a-In–Ga–Zn–O with cation ratio In:Ga:Zn = 1:3:2, O atom (bonded to 1 In and 3 Zn at 1.93 to 2.14 Å), undefected host, quenched structure no. 3 by HSE06 on r²SCAN geometries (remark: such values missed their lab check; a learned potential made the glass) -> NQCC C_Q for ¹⁷O -3.23 MHz
a-In–Ga–Zn–O with cation ratio In:Ga:Zn = 2:1:2, O atom (bonded to 1 In, 1 Ga and 1 Zn; 2.60 Å from the defect) at interstitial H (charge -1; as a hydroxyl; nearest metals Zn at 2.6 Å, In at 2.7 Å, In at 2.7 Å, Zn at 2.9 Å and In at 2.9 Å) by r²SCAN (remark: such values missed their lab check; a learned potential made the glass; it may ionize in a larger cell; metals trap two of the electrons, and in HSE06 such forms are almost never as stable as charge +1) -> NQCC C_Q for ¹⁷O 4.75 MHz, EFG tensor asymmetry 0.58
a-In–Ga–Zn–O with cation ratio In:Ga:Zn = 2:2:1, O atom (bonded to 2 In and 1 Zn; 3.69 Å from the defect) at interstitial H (charge +1; as a hydroxyl; nearest metals Zn at 2.4 Å, Zn at 2.4 Å, In at 2.7 Å, In at 3.4 Å and Ga at 3.5 Å) by r²SCAN (remark: such values missed their lab check; a learned potential made the glass) -> NQCC C_Q for ¹⁷O 6.24 MHz, EFG tensor asymmetry 0.30
low-density non-crystalline InGaZnO4 (mass density 5.53 g/cm³), O atom (bonded to 1 In and 3 Zn; 3.81 Å from the defect) at an O vacancy (charge +2; the missing O was bonded to 1 In, 1 Ga and 2 Zn; nearest metals Ga at 2.4 Å, In at 2.5 Å, Zn at 2.5 Å, Zn at 2.8 Å and Ga at 3.2 Å) by HSE06 on r²SCAN geometries (remark: such values missed their lab check; a learned potential made the glass) -> NQCC C_Q for ¹⁷O 2.86 MHz
a-In–Ga–Zn–O with cation ratio In:Ga:Zn = 3:1:2, O atom (bonded to 2 In, 1 Ga and 1 Zn; 2.71 Å from the defect) at an O vacancy (charge +2; the missing O was bonded to 2 In and 1 Ga; nearest metals In at 2.2 Å, In at 2.5 Å, Ga at 3.0 Å, Ga at 3.1 Å and In at 3.3 Å) by r²SCAN (remark: such values missed their lab check; a learned potential made the glass; includes a lasting rearrangement of the glass) -> NQCC C_Q for ¹⁷O 3.06 MHz, EFG tensor asymmetry 0.76
non-crystalline In-Ga oxide of metal composition In:Ga = 1:1, O atom (bonded to 1 In and 3 Ga at 1.88 to 2.33 Å), undefected host, quenched structure no. 4 by LAK on r²SCAN geometries (remark: such values missed their lab check; a learned potential made the glass; the sign means little, as η is near 1) -> NQCC C_Q for ¹⁷O -3.13 MHz
non-crystalline In-Ga oxide of metal composition In:Ga = 2:1, O atom (neighbours Ga at 1.89 Å (which has 4 O), Ga at 1.94 Å (4 O), In at 2.39 Å (6 O); 3.24 Å from the defect) at an O vacancy (charge 0; the missing O was bonded to 1 In and 2 Ga; nearest metals In at 1.7 Å, Ga at 1.8 Å, Ga at 2.5 Å, Ga at 3.3 Å and In at 3.4 Å) by r²SCAN (remark: such values missed their lab check; a learned potential made the glass; includes a lasting rearrangement of the glass) -> NQCC C_Q for ¹⁷O -4.30 MHz, EFG tensor asymmetry 0.84
amorphous In-Ga oxide (In:Ga = 3:1), O atom (bonded to 2 In and 1 Ga; 2.90 Å from the defect) at interstitial H (charge +1; as a hydroxyl; nearest metals Ga at 2.3 Å, In at 2.6 Å, In at 2.8 Å, In at 3.0 Å and In at 3.0 Å) by r²SCAN (remark: such values missed their lab check; a learned potential made the glass) -> NQCC C_Q for ¹⁷O 4.97 MHz, EFG tensor asymmetry 0.25
a-In–Ga–Zn–O with cation ratio In:Ga:Zn = 1:1:4, O atom (bonded to 3 Zn at 1.88 to 1.91 Å), undefected host, quenched structure no. 2 by HSE06 on r²SCAN geometries (remark: such values missed their lab check; a learned potential made the glass) -> NQCC C_Q for ¹⁷O 4.10 MHz
Ga2O3 with an amorphous structure, O atom (of a hydroxyl; neighbours Ga at 1.88 Å (which has 4 O), Ga at 1.99 Å (5 O); H at 0.983 Å; 0.98 Å from the defect) at interstitial H (charge +1; as a hydroxyl; nearest metals Ga at 2.4 Å, Ga at 2.5 Å, Ga at 2.7 Å, Ga at 3.1 Å and Ga at 3.3 Å) by LAK on r²SCAN geometries (remark: such values missed their lab check; a learned potential made the glass; includes a lasting rearrangement of the glass; the sign means little, as η is near 1) -> NQCC C_Q for ¹⁷O 6.11 MHz, EFG tensor asymmetry 0.94
non-crystalline In-Zn oxide of metal composition In:Zn = 1:1, O atom (bonded to 2 In and 1 Zn; 3.42 Å from the defect) at an O vacancy (charge 0; the missing O was bonded to 3 In and 1 Zn; nearest metals In at 2.0 Å, In at 2.4 Å, Zn at 2.6 Å, In at 2.8 Å and Zn at 3.4 Å) by LAK on r²SCAN geometries (remark: such values missed their lab check; a learned potential made the glass) -> NQCC C_Q for ¹⁷O 4.87 MHz
amorphous In-Zn oxide (In:Zn = 1:2), O atom (bonded to 1 In and 3 Zn; 2.71 Å from the defect) at interstitial H (charge -1; as H on metal; nearest metals Zn at 1.6 Å, In at 2.0 Å, Zn at 2.3 Å, Zn at 2.8 Å and In at 3.3 Å) by r²SCAN (remark: such values missed their lab check; a learned potential made the glass; usually not the lowest form at this charge) -> NQCC C_Q for ¹⁷O -4.73 MHz, EFG tensor asymmetry 0.77
a-In–Ga–Zn–O with cation ratio In:Ga:Zn = 4:2:3, O atom (bonded to 1 In, 1 Ga and 2 Zn at 1.86 to 2.13 Å), undefected host, quenched structure no. 6 by LAK on r²SCAN geometries (remark: such values missed their lab check; a learned potential made the glass; the sign means little, as η is near 1) -> NQCC C_Q for ¹⁷O 2.30 MHz
non-crystalline Ga-Zn oxide of metal composition Ga:Zn = 1:2, O atom (bonded to 4 Zn; 3.51 Å from the defect) at an O vacancy (charge 0; the missing O was bonded to 4 Zn; nearest metals Zn at 1.5 Å, Zn at 1.5 Å, Zn at 1.8 Å, Ga at 2.9 Å and Zn at 3.0 Å) by LAK on r²SCAN geometries (remark: such values missed their lab check; a learned potential made the glass) -> NQCC C_Q for ¹⁷O -1.82 MHz
a-In–Ga–Zn–O with cation ratio In:Ga:Zn = 3:2:1, O atom (bonded to 2 In and 1 Zn at 1.91 to 2.12 Å), undefected host, quenched structure no. 1 by r²SCAN (remark: such values missed their lab check; a learned potential made the glass) -> NQCC C_Q for ¹⁷O 4.87 MHz, EFG tensor asymmetry 0.20
amorphous In-Ga-Zn oxide (In:Ga:Zn = 2:1:1), O atom (bonded to 3 In and 1 Zn; 3.25 Å from the defect) at an O vacancy holding one H (charge -1; as H on metal; the missing O was bonded to 4 In; nearest metals In at 1.9 Å, In at 2.4 Å, In at 2.7 Å, In at 2.9 Å and In at 3.5 Å) by HSE06 on r²SCAN geometries (remark: such values missed their lab check; a learned potential made the glass; it may ionize in a larger cell; metals trap two of the electrons, and in HSE06 such forms are almost never as stable as charge +1) -> NQCC C_Q for ¹⁷O 0.98 MHz